Simulation summary

PBEsol+DMFT run on NbWTi₂O₈ [Pmmm], In incorporated on the Ti sublattice (site 1 of 2), on 1 of 6 sublattice sites finished: highest long-lived on-site d-electron moment in the paramagnetic (PM) phase = 0.106 μ_B, maximum equal-time d-shell moment = 1.387 μ_B